DFT results

monoclinic Ru(NH₃)₂(NO)Cl₃ (P2₁/c) / r²SCAN+rVV10 / electron band mass 8.20 m_0
monoclinic Tl₂Cd₃Cl₈ (C2/m) / r²SCAN+rVV10 / electron band mass 0.55 m_0
triclinic C₁₃H₁₄ClN₃O₃ (P1̄) / r²SCAN+rVV10 / electron band mass 25.00 m_0
orthorhombic SrCaMgSbP (Cmc2₁) / r²SCAN+rVV10 / electron band mass 0.39 m_0
triclinic C₂₄H₃₈Si₂ (P1̄) / r²SCAN+rVV10 / electron band mass 5.30 m_0
K3TlF4 (Amm2) / r²SCAN / electron band mass 0.75 m_0
orthorhombic CsTlHg₂Se₄ (I222) / r²SCAN+rVV10 / electron band mass 0.34 m_0
monoclinic C₁₆H₁₃NO₃S₂ (P2₁) / r²SCAN+rVV10 / electron band mass 9.70 m_0